At the WC level, the Cu2 Mn1 Sn1(001) surface (Cmcm) (6.5 Å film) shows a work function Φ of 4.38 eV.